Within vdW-DF-cx, a (1 0 0)-oriented tetragonal RuSrGe3 surface in I4mm, No. 107 (t_film = 6.6 Å) is found to have an electronic density of states near the Fermi level (within about 0.2 eV) of 0.608 states/eV per atom.
a (1 1 0)-oriented tetragonal CuY3 surface in P4/mmm, No. 123 (t_film = 12.2 Å) was studied in LDA (VWN), where its electronic density of states near the Fermi level (within about 0.2 eV) equals 1.600 states/eV per atom.
a (1 1 0)-oriented tetragonal PtTa surface in P4/nmm, No. 129 (t_film = 11.8 Å) was studied in hybrid DFT (HSE06), where its electronic density of states near the Fermi level (within about 0.2 eV) equals 0.465 states/eV per atom.
monoclinic TaZr2Se5Te in Cm, No. 8 was studied in HSE06+D3(BJ), where its electronic density of states near the Fermi level (within about 0.2 eV) equals 0.276 states/eV per atom.
Within hybrid DFT (HSE06), a (110) film of Ir4Zn5 (about 11 Å thick ({100} on the underlying cubic axes), with Li for the outermost Zn) is found to have an electronic density of states near the Fermi level (within about 0.2 eV) of 0.569 states/eV per atom.
Within DFT-PBEsol, a (1 0 0)-oriented tetragonal Ga2Zn2Sc surface in I4/mmm, No. 139 (t_film = 3.9 Å) is found to have an electronic density of states near the Fermi level (within about 0.2 eV) of 0.564 states/eV per atom.
Within HSE12s, a (1 0 0)-oriented tetragonal GaPtBa surface in P4/nmm, No. 129 (t_film = 6.9 Å) is found to have an electronic density of states near the Fermi level (within about 0.2 eV) of 0.545 states/eV per atom.
Within DFT-PBEsol, a (101) film of Ti3TaMn2 (about 11 Å thick (on the ordered crystal's own axes), with Cr for the outermost Mn) is found to have an electronic density of states near the Fermi level (within about 0.2 eV) of 0.958 states/eV per atom, a DOS spin polarization near EF of -6.36 % and a largest on-site spin moment of 2.719 Bohr magnetons.
Within DFT (LDA), a two-dimensional structure of 1T-tantalum carbosulfide (2-layer) is found to have an electronic density of states near the Fermi level (within about 0.2 eV) of 0.285 states/eV per atom.
The (11-20) surface of CaCu2As2 in P-3m1 (4.0 Å film) was studied in r²SCAN+SOC, where its electronic density of states near the Fermi level (within about 0.2 eV) equals 0.583 states/eV per atom.
The (10-10) surface of ZrRuAl in P-62m (14.7 Å film) was studied in DFT-PBEsol, where its electronic density of states near the Fermi level (within about 0.2 eV) equals 0.682 states/eV per atom.
Within DFT-PBEsol, tetragonal Mo6Ta in I4/mmm, No. 139 is found to have an electronic density of states near the Fermi level (within about 0.2 eV) of 0.494 states/eV per atom, a Voigt–Reuss–Hill shear modulus of 124.5 GPa, a polycrystalline Young's modulus (Hill) of 323.9 GPa, a stiffness matrix element C11 of 487.8 GPa, a stiffness matrix element C12 of 164.8 GPa and a stiffness matrix element C13 of 164.1 GPa.
a (1 0 0)-oriented tetragonal Ag2Au2La surface in I4/mmm, No. 139 (t_film = 6.0 Å) was studied in WC, where its electronic density of states near the Fermi level (within about 0.2 eV) equals 0.499 states/eV per atom.
Within DFT (LDA), a (0 0 1)-oriented orthorhombic Sc3GeTe2 surface in Fddd, No. 70 (t_film = 18.0 Å) is found to have an electronic density of states near the Fermi level (within about 0.2 eV) of 0.476 states/eV per atom.
a (0 1 0)-oriented orthorhombic copper germanium telluride surface in Imm2, No. 44 (t_film = 18.8 Å) was studied in DFT (LDA), where its electronic density of states near the Fermi level (within about 0.2 eV) equals 0.208 states/eV per atom.
Within DFT-PBEsol, a (1 0 1)-oriented tetragonal AlTa2 surface in I4/mcm, No. 140 (t_film = 17.8 Å) is found to have an electronic density of states near the Fermi level (within about 0.2 eV) of 0.691 states/eV per atom.
a (11-20)-oriented hexagonal AgScGe surface in P-6m2, No. 187 (t_film = 10.8 Å) was studied in r²SCAN+SOC, where its electronic density of states near the Fermi level (within about 0.2 eV) equals 0.457 states/eV per atom.
tetragonal AlIr2ZrCa in I-4m2, No. 119 was studied in DFT-PBEsol, where its electronic density of states near the Fermi level (within about 0.2 eV) equals 0.502 states/eV per atom, its Voigt–Reuss–Hill shear modulus equals 34.30 GPa, its polycrystalline Young's modulus (Hill) equals 94.46 GPa, its stiffness matrix element C11 equals 149.2 GPa, its stiffness matrix element C12 equals 107.6 GPa and its stiffness matrix element C13 equals 109.4 GPa.
rhombohedral SnPd4Sc2Mg in R-3m, No. 166 was studied in vdW-DF2, where its electronic density of states near the Fermi level (within about 0.2 eV) equals 0.440 states/eV per atom.
a (1 0 0)-oriented tetragonal CuHfGe2 surface in P4/nmm, No. 129 (t_film = 9.4 Å) was studied in r²SCAN+SOC, where its electronic density of states near the Fermi level (within about 0.2 eV) equals 0.470 states/eV per atom.
Within DFT (LDA), Ag2GeTe3 in Imm2 is found to have an electronic density of states near the Fermi level (within about 0.2 eV) of 0.213 states/eV per atom.
The (010) surface of Sr2ZnAl3 in Cm (7.0 Å film) was studied in DFT-PBEsol, where its electronic density of states near the Fermi level (within about 0.2 eV) equals 0.721 states/eV per atom.
The (110) surface of TiRuFeAl in F-43m (8.4 Å film) was studied in BEEF-vdW, where its electronic density of states near the Fermi level (within about 0.2 eV) equals 0.874 states/eV per atom, its DOS spin polarization near EF equals -38.40 % and its largest on-site spin moment equals 1.953 Bohr magnetons.
a (1 0 0)-oriented tetragonal Pt7ZrSi2 surface in I4/mmm, No. 139 (t_film = 7.9 Å) was studied in optB88-vdW, where its electronic density of states near the Fermi level (within about 0.2 eV) equals 0.447 states/eV per atom.
Within TASK, a (0 0 1)-oriented tetragonal Cd2Hg surface in I4/mmm, No. 139 (t_film = 17.3 Å) (remark: doubtful) is found to have an electronic density of states near the Fermi level (within about 0.2 eV) of 0.400 states/eV per atom.
Within vdW-DF3-opt1, monoclinic CuNiZr2 in P21/m, No. 11 is found to have an electronic density of states near the Fermi level (within about 0.2 eV) of 0.866 states/eV per atom.
Within DFT (LDA), the (11-20) surface of YCo2Zn in R3m (8.0 Å film) is found to have an electronic density of states near the Fermi level (within about 0.2 eV) of 1.200 states/eV per atom, a DOS spin polarization near EF of -36.82 % and a largest on-site spin moment of 1.137 Bohr magnetons.
a (1 1 0)-oriented tetragonal InIr2W surface in P4/mmm, No. 123 (t_film = 16.1 Å) was studied in OFR2, where its electronic density of states near the Fermi level (within about 0.2 eV) equals 0.511 states/eV per atom.
Within DFT-PBEsol, a (1 0 0)-oriented tetragonal Ir8Mg surface in I4/mmm, No. 139 (t_film = 8.2 Å) is found to have an electronic density of states near the Fermi level (within about 0.2 eV) of 1.251 states/eV per atom.
The (101) surface of Sc4ZrAg5 in P4/mmm (9.9 Å film) was studied in hybrid DFT (HSE06), where its electronic density of states near the Fermi level (within about 0.2 eV) equals 0.723 states/eV per atom.
a (11-20)-oriented rhombohedral BiY2Te surface in R-3m, No. 166 (t_film = 8.7 Å) was studied in hybrid DFT (HSE06), where its electronic density of states near the Fermi level (within about 0.2 eV) equals 0.519 states/eV per atom.
a (11-20)-oriented trigonal Nb2Ta2CN3 surface in P-3m1, No. 164 (t_film = 4.6 Å) was studied in hybrid DFT (HSE06), where its electronic density of states near the Fermi level (within about 0.2 eV) equals 0.323 states/eV per atom.